Computed values

Calculations on a Zn-for-Si substitution in 3C-carborundum [#216] (3C polytype, charge -1, spin 1/2, about C3v symmetry, nucleus: Si with 4 C at 1.84 to 1.90 Å, 4.93 Å from the atom with the most spin, mean of 3 alike) with DD-PBE0 on HSE06 geometries (remark: the isotropic part lacks core polarization) yield a ²⁹Si a_iso of -3.06 MHz and an A_dip(²⁹Si) (A∥ = A_iso + 2A_dip) of -1.48 MHz.